1. InGaZnO4 with an amorphous structure, Zn atom (bonded to 4 O; 2.98 Å from the defect) at interstitial H (charge -1; as a hydroxyl; nearest metals Ga at 2.5 Å, Ga at 2.5 Å, Zn at 2.6 Å, Zn at 3.0 Å and In at 3.3 Å): r2SCAN meta-GGA (remark: not checked against measurements; a learned potential made the glass; it may ionize in a larger cell; metals trap two of the electrons, and in HSE06 such forms are almost never as stable as charge +1; includes a lasting rearrangement of the glass; without the cell's charged background, about 0.2 eV higher per unit of positive charge; with the core hole its sign may differ) initial-state Zn 1s binding-energy shift (relative to its element's mean in the defect-free film) -0.19 eV, initial-state Zn 1s binding-energy shift (relative to the same atom without the defect) -0.32 eV